r²SCAN predicts that a near-interfacial regular Si-O bond in model 2 of the amorphous SiO₂/InGaZnO₄ stack, both layers being amorphous (2.1 Å into the amorphous SiO2 from interface 1, total charge 0, reaction: Si-O + HCl → Si-Cl + H-O) (remark: one path at one site in one model; may include a change elsewhere in the stack; not checked against measurements) has a ΔE_IS vs. neutral site + HCl(g) of 0.87 eV, a ΔE_TS vs. neutral site + HCl(g) of 2.41 eV and a FS energy referenced to the separated reactants, neutral site and gas-phase HCl of 2.14 eV.